Computed values

Formula & Space group & Functional & Result \\
\hline
Eu1 F6 Ti1 & Fm$\bar{3}$m & r2SCAN & magnetization M 0.9 μ_B/atom \\
C$_{22}$H$_{20}$N$_{6}$O$_{10}$Zn & P$\bar{1}$ & r2SCAN+rVV10 & zinc electric field gradient (V$_{zz}$) -5.52 ×10²¹ V/m²; EFG asymmetry (Zn) 0.32; magnitude of the Zn quadrupole coupling constant 16.3 MHz; highest NQR transition frequency for Zn 4.79 MHz \\
URh2Si2 & I4/mmm & r2SCAN & calculated band-gap energy 0.0 eV \\
Cs2 Hf1 Li2 Te4 & C222 & r2SCAN+rVV10 & ⟨V$_{Bader}$⟩(Cs) 40.7 Å3; ⟨V$_{Bader}$⟩(Li) 4.1 Å3; ⟨V$_{Bader}$⟩(Hf) 17.5 Å3; ⟨V$_{Bader}$⟩(Te) 56.6 Å3 \\
Bi1 Np1 O6 Sc1 & P$\bar{3}$1c & HSE06 & calculated band-gap energy 2.8 eV \\
GaCrF4 & C2/c & r2SCAN+U shifted to the HSE06 gap & n$_{∞}$ 1.82; electronic part of the relative permittivity (ε$_{el}$) 3.31; refractive index at a wavelength of 589 nm 1.89; Δn (long-wavelength limit) 0.007; birefringence value (Δn) at λ = 589 nm 0.025; direct absorption onset at α = 1 μm⁻¹ 3.10 eV \\
O6 Sr2 V1 Y1 & C2/m & r2SCAN & d$_{NN}$(V–O) 1.88 Å; d$_{NN}$(Y–O) 2.22 Å; d$_{NN}$(Sr–O) 2.53 Å \\
C$_{6}$H$_{18}$Cl$_{3}$InO$_{3}$S$_{3}$ & P$\bar{1}$ & r2SCAN+rVV10 & mean Bader charge on indium atoms 1.89 e; mean Bader charge on hydrogen atoms 0.09 e; mean Bader charge on carbon atoms -0.20 e; mean Bader charge on oxygen atoms -1.32 e; mean Bader charge on sulfur atoms 1.22 e; mean Bader charge on chlorine atoms -0.69 e \\